Task: estimate the GLLB-SC result for MgBeSi2P4 (I-4).
Answer: hole mass (harmonic mean over directions) 0.407 m_e

Task: estimate the rVV10 result for Cd2SnGeBr8 (P-1) (remark: doubtful).
Answer: hole mass (harmonic mean over directions) 0.979 m_e

Task: estimate the DFT-PBEsol result for Ga5Al3P8 (R3m).
Answer: hole mass (harmonic mean over directions) 0.297 m_e, shear modulus (Hill average) 50.08 GPa, Young's modulus (Hill average) 125.7 GPa, elastic constant C11 161.5 GPa and elastic constant C12 52.59 GPa

Q: What does r2SCAN+D3(BJ) give for Be2Zn4S2TeSe3 (C2)?
A: The hole mass (harmonic mean over directions) is 0.359 m_e.

Q: What does PBEsol+D3(BJ) give for CuNCO (Cmcm)?
A: The hole mass (harmonic mean over directions) is 1.060 m_e.

Q: What does r2SCAN+D3(BJ) give for Cd2HgSSe2 (Cmc21)?
A: The hole mass (harmonic mean over directions) is 0.230 m_e.

Task: estimate the DFT (r2SCAN) result for AcAg2BSeS3 (P1).
Answer: hole mass (harmonic mean over directions) 0.433 m_e and energy of mixing from AcAg2BS4 and AcAg2BSe4 in the I222 structure 3.815 meV/atom

Q: What does DFT (LDA) give for ZnIn2SiO6 (R3)?
A: The hole mass (harmonic mean over directions) is 2.085 m_e.

Q: What does r2SCAN+rVV10+SOC give for CsCl3 (R-3m) (remark: doubtful)?
A: The hole mass (harmonic mean over directions) is 3.823 m_e.

Task: estimate the optB86b-vdW result for Na2YSbO4 (P2/m).
Answer: hole mass (harmonic mean over directions) 1.001 m_e

Task: estimate the DFT-PBEsol result for Ag2AlF5 (Immm) (remark: doubtful).
Answer: hole mass (harmonic mean over directions) 4.281 m_e

Q: What does PBEsol+D3(BJ) give for CsRbCaH4 (I4mm)?
A: The hole mass (harmonic mean over directions) is 0.953 m_e, the shear modulus (Hill average) is 12.72 GPa, the Young's modulus (Hill average) is 31.54 GPa, the elastic constant C11 is 45.93 GPa and the elastic constant C12 is 8.64 GPa.

Task: estimate the mTASK result for LiHfIrSn (F-43m) (remark: doubtful).
Answer: hole mass (harmonic mean over directions) 0.582 m_e

Task: estimate the DFT (LDA) result for Y2H2SOSe2 (Pm).
Answer: hole mass (harmonic mean over directions) 0.731 m_e

Q: What does DFT (LDA) give for Li2BaO2 (P-3m1)?
A: The hole mass (harmonic mean over directions) is 1.659 m_e.

Q: What does PBEsol+D3(BJ) give for MgZnSn2P3Sb (P1)?
A: The hole mass (harmonic mean over directions) is 0.152 m_e.